zinc blende Al0.67Sc0.33N with Mg on 12.5% of the cation sites and compensating vacancies on 4.17% of the N sites, stress-free, one quasi-random Al26Sc16Mg6N46 cell by r2SCAN+rVV10 → cell volume normalized per cation site 24.25 Å^3
gaseous CHCl2Br, name: bromodichloromethane by ωB97X-D3(BJ) → zero-point energy 0.540 eV, smallest harmonic wavenumber 220 1/cm, largest harmonic wavenumber 3210 1/cm
cubic Pt-Al compound PtAl (space group P213, no. 198), isolated [110] nanowire with a diameter of 0.95 nm, made, modeled as a periodic Al17Pt17 cell of 34 atoms by DFT (r2SCAN) → broken-bond fraction of the ideal bulk-truncated structure (bulk bonds ≤ 3.12 Å) 28 %, proportion of under-coordinated atoms in the unrelaxed, as-cut geometry 82 %
bare amorphous InGaZnO4 substrate, N atom (bonded to 2 C and Zr) of intact adsorbed Zr(NMe2)4, adsorbate coverage of 0.86 per nm² by PBEsol ΔSCF on r2SCAN+rVV10 geometries (remark: its lab check passed, but had no case like this; one small patch, and a learned potential made the glass; partly dissociated, with a bond stretched by over 18%) → BE(N 1s) relative to E_vac of the surface prior to adsorption (single-line experimental calibration) 403.81 eV
the gas-phase reaction WCl5 + cyclo[NHSiH2NHSiH2] → W(cyclo[NSiH2NHSiH2])Cl4 + HCl, second reactant: a molecular model of a silazane ring of two Si; surface modeled: silicon nitride by r2SCAN-D4//ωB97X-D3(BJ) (remark: not checked against measurements; a structure keeps a stray imaginary mode; strong spin-orbit coupling is left out) → activation enthalpy at 298 K relative to the separated reactants on the doublet surface -19.5 kJ mol⁻¹
tetragonal (P42/nmc) Hf0.25Zr0.75O2 with uncompensated vacancies on 3.12% of the O sites, stress-free, one quasi-random Zr24Hf8O62 cell by DFT (r2SCAN) (remark: not checked against measurements) → mean high-frequency relative permittivity 5.42
the aqueous cleavage of the Si-O bond of SiF2-O in the ring SiF2O(SiH2O) (a cluster model of strained SiO2) by water, 3 further explicit waters, in pure water, associative path by LC-ωPBE-D3(BJ)/SMD//B3LYP-D4 (remark: this method missed its lab check; the change with temperature is unreliable; rough, as its top isn't a saddle) → per-bond log10 TST rate (rate in s⁻¹) in water alone at T = 80 °C 8.0, per-bond log10 TST rate (rate in s⁻¹) in water alone at T = 160 °C 7.6
gas-phase reaction RuF3 + NH3 → RuF2(NH2) + HF by ωB97M(2)//PBE0-D3(BJ) (remark: not checked against measurements; the saddle lies below the separated products; the reactants first form a complex; the products need a change of spin; the barrier from the reactants' complex may be much higher) → one-step activation enthalpy at 298 K relative to the separated reactants -43.6 kJ mol⁻¹
amorphous In-Ga oxide (In:Ga = 1:1), O atom (bonded to 1 In and 2 Ga at 1.83 to 2.15 Å), defect-free, quenched sample 1 by r2SCAN with semicore states (remark: such values missed their lab check; a learned potential made the glass) → ¹⁷O quadrupolar coupling constant C_Q 5.56 MHz
product complex of the gas-phase ligand exchange Ti(N(CH3)2)4 + AlCl3 → Ti(N(CH3)2)3Cl + Al(N(CH3)2)Cl2, singlet spin state by ωB97M-V//ωB97X-D3(BJ) (remark: not checked against measurements) → 298 K enthalpy referenced to the isolated reactants -193.0 kJ mol⁻¹
reaction Ru(EtCp)(dmpd)* + O* → Ru(EtCp)* + CH3C(CH2)CHC(CH3)CH2O* on Ru(0001), dmpd: 2,4-dimethylpentadienyl by harmonic transition-state theory on r2SCAN+rVV10//rev-vdW-DF2 (remark: the same calculation in rev-vdW-DF2 missed its lab check on barriers; the path may rise further; a lower path, on which other bonds change too, may exist; only an estimate, as no saddle converged) → 300 °C reverse rate constant per site at unit coverages, log10(k/s⁻¹) -14.8
Ru ad-cluster of 6 atoms on W(110), unreacted adsorbed state by DFT-PBEsol (remark: the same calculation in r2SCAN+rVV10 missed its lab check) → energy of the heaped or upright form less the flat-lying form 2.31 eV
Pca2_1 Hf0.5Zr0.5O2 (101) slab in vacuum (8 cation layers), polar axis: c, ordering: alternate Hf and Zr planes, cell area: 37 Å², adsorbed per face: 1 H2O/cell, positive-to-negative face transfer: 1 H⁺/cell by one-shot HSE06 on r2SCAN+rVV10 orbitals and geometries (remark: this method missed its lab check; sensitive to the arrangement of H; the k-mesh can miss a band edge) → ionization energy (IE) from the bulk VBM at the face with positive polarization charge 7.04 eV, ionisation energy from the bulk band edge (polarisation's negative face) 7.33 eV
gas-phase fragmentation of precursor ion Ru(CO)4(N2)⁺ to product ion Ru(CO)4⁺ and neutral N2 by ωB97M-V//ωB97X-D3(BJ) (remark: not checked against measurements; far from the other functionals) → ΔE_diss(0 K) 0.34 eV
dissociation of adsorbed MoO(OH)Br2 into adsorbed MoO2Br2 and H on Mo(110) by rev-vdW-DF2 (remark: this method puts whole depositions too far uphill) → energy of reaction with all species adsorbed separately -1.05 eV
AlB2-type NbB2 (space group P6/mmm) by RPBE + Boltzmann transport with electron-phonon scattering (remark: the same calculation in r2SCAN missed its lab check on Hall coefficients for a constant mean free path) → low-field ordinary Hall constant at 295 K for a field applied along the a direction (positive if hole-like) -1.10 ×10⁻¹⁰ m³/C, ordinary Hall coefficient R_0 in the low-field limit (T = 295 K, H ∥ c, negative for electrons) -0.631 ×10⁻¹⁰ m³/C, direction-averaged ordinary low-field Hall coefficient R_H at 295 K (negative for electrons) -0.945 ×10⁻¹⁰ m³/C, phonon-limited μ_H at 295 K (from directional averages) 9.6 cm²/(V s)
elemental silicon-I, Pt on a lattice site, charge +1, spin 1/2, about C3v symmetry, nucleus: Si with 4 Si at 2.35 to 2.37 Å, 7.79 Å from the atom with the most spin, mean of 3 alike by DD-PBE0 on HSE06 geometries → Voronoi atomic spin population ρ 0.016 electrons
the aqueous cleavage of the Si-O bond of Si(OH)3-OTi(OH)3 (a cluster model of a silicate of Ti) by HF with H3O⁺, 3 further explicit waters, etchant at 1 mol/L, its parts already together, associative path by r2SCAN-D4/SMD//B3LYP-D4 (remark: this method missed its lab check; includes the metal's uptake of water; the metal may hold too few waters; forms with a further bridge, which can be much lower, were left out) → Gibbs energy of the third reaction intermediate (adduct) minus the summed Gibbs energies of the individual reactants at 25 °C 21.3 kJ mol⁻¹, Gibbs energy ΔG of the fourth TS (silicon–oxygen bond cleavage and hydrogen transfer) relative to the separate reactants at 25 °C 37.3 kJ mol⁻¹, relative Gibbs energy of the post-reaction complex (25 °C, separated reactants as zero) -0.4 kJ mol⁻¹
appearance of Br⁺ from gaseous CoBr(CO) under electron impact (co-products: Co(CO) + 2 e⁻) by PBE0-D3(BJ)//ωB97X-D3(BJ) (remark: not checked against measurements) → thermochemical onset at 0 K 15.95 eV
oxygen vacancy with 2 incorporated hydrogen atoms near the interface of amorphous HfO2 on amorphous In3GaZn2O8, z = 0.1 Å into amorphous HfO2, with z = 0 at interface 1 by DFT (r2SCAN) (remark: one site in one model; a lower structure may be missing; the passivant doesn't stay bonded at the defect; not checked against measurements) → E_b relative to 2 free H atoms (positive if bound), at fixed charge q = +2 4.97 eV
Ir(C2H4)* dissociation into Ir* and C2H4* on Zn-precovered Ir(111) (9.7 Zn/nm²), cell cross-section 1.03 nm^2 by RPBE//rev-vdW-DF2 (remark: the surface itself rearranges; the clean surface was searched harder than the layer; only an estimate, as no saddle converged) → transition-state destabilization relative to the clean surface, both energies referenced to the gas (positive = less stable) -0.47 eV
atomic O adsorbed on bare TaC(100), coverage 0.78 per nm² by rev-vdW-DF2 (remark: a bond of the surface opens) → shortest bond from adsorbate O to surface Ta 1.74 Å
Y interstitial in a-InGaZnO4, charge state +3, averaged over cells by DFT (r2SCAN) (remark: a learned potential made the glass) → Bader charge of Y at the transition state of migration 2.22 e, net spin moment at the migration saddle point 0 μ_B, nearest-neighbor distance of Y at the transition state of migration 2.09 Å, strain energy of the glass at the transition state of migration 6.62 eV
Gd,F-codoped polar orthorhombic ZrO2 (Pca2₁) with Gd on 6.25% of cation sites and F on 3.12% of anion sites, fully relaxed, one Zr30Gd2O62F2 SQS, uniform switching through the tetragonal P4_2/nmc structure by r2SCAN+rVV10 → anion switching displacement relative to the cations (mean) 0.559 Å, path-averaged Z* per anion -1.90 e